First-principles data

We ran HSE06 on a RbCaCO₃F(112̄0) slab (P6̄m2, hexagonal) (7.7 Å thick film) and found that its CBM depth below vacuum is 1.40 eV.

We ran LDA on the (100) surface of AgHg2AlS4 (I-42m) (11.5 Å film) and found that its CBM depth below vacuum is 5.22 eV.

When a CuSnSbSe₃(110) slab (P2₁/m, monoclinic) (10.7 Å thick film) is calculated with r2SCAN, the CBM depth below vacuum is 3.97 eV.

When a Rb₂TeCl₆(101) slab (I4/m, tetragonal) (11.8 Å thick film) is calculated with HSE06, the CBM depth below vacuum is 3.10 eV.

We ran HSE06 on a CdNiF₄(100) slab (Cmmm, orthorhombic) (10.4 Å thick film) and found that its CBM depth below vacuum is 4.77 eV.

We ran HSE06 on a Cd₂GeSe₄(101) slab (I4̄2m, tetragonal) (10.5 Å thick film) and found that its CBM depth below vacuum is 3.91 eV.

We ran HISS on a RbHgF₂Br(110) slab (P2₁/m, monoclinic) (3.9 Å thick film) and found that its CBM depth below vacuum is 3.22 eV.

When a sheet of ScOBr is calculated with TASK, the CBM depth below vacuum is 3.39 eV.

When a Pb₄SnSSe₄(100) slab (C2/m, monoclinic) (12.3 Å thick film) is calculated with LDA, the CBM depth below vacuum is 4.19 eV.

We ran PBEsol on a LiAgMoO₄(100) slab (I4̄, tetragonal) (10.1 Å thick film) and found that its CBM depth below vacuum is 4.11 eV.

We ran r2SCAN on a two-dimensional structure of SnS (Cmc2₁, orthorhombic) (2L) and found that its CBM depth below vacuum is 3.22 eV. Experiment gives SnS (Pnma) an electron affinity of 3.65 eV (single crystal, 300 K, XPS and IPES).

We ran r2SCAN on an In₂SnO₅(001) slab (Cmcm, orthorhombic) (10.5 Å thick film) and found that its CBM depth below vacuum is 5.25 eV.